First-principles data

PBEsol ΔSCF on r2SCAN geometries run on α-quartz GeO2, Hf_{Ge}-P_{Ge} pair, charge +1, atom: P with 4 O at 1.52 to 1.55 Å, part of the defect (remark: such values missed their lab check, which had only other elements) finished: P 2p core-level binding energy shift relative to substitutional P on the Ge site in charge state +1 = -0.20 eV
HSE06-D3(BJ)//r2SCAN+rVV10 run on a-SiO2 carrying 1.4 free OH nm⁻², reaction Si(acac)2* + Hacac(g) → Si(acac)3* + H* (on O) at a top Si atom (originally bonded to 4 O), 1.45 nm² slab cell (remark: not checked against measurements; a state may be metastable; another Si also takes a fifth neighbour, which the equation doesn't show; crowded by its periodic images; one patch of a glass that a learned potential made; the site is in a strained three-membered ring; the surface is metastable, as it has a lower form) finished: reaction energy of ligand uptake = -0.46 eV